Simulation summary

single W adatom on the Cu_0.75In_0.25 top layer of Cu(100) / RPBE (remark: the same calculation in r2SCAN+rVV10 missed its lab check on metal adatoms; the adatom is metastable, as it's lower once it enters or rearranges the surface; functionals disagree on its spin; the added element's arrangement is assumed) / adsorption energy relative to the free atom (negative = bound): -2.771 eV